Simulation summary

| crystal | symmetry | case | method | Ru IS vs. Ru metal [mm/s] | eQV_zz(Ru) [mm/s] | zz component of the Ru electric-field-gradient tensor in its principal axis system [×10²¹ V/m²] | η of the EFG at Ru |
|---|---|---|---|---|---|---|---|
| triclinic AgCu2RuF8 | P-1, No. 2 | Ru-99 Mossbauer data | DFT (r2SCAN) | -0.72 | -1.46 | -18.9 | 0.38 |
| tetragonal V2Ru | I4/mmm, No. 139 | Ru-99 Mossbauer data | DFT (r2SCAN) | 0.13 | -0.15 | -1.92 | 0.00 |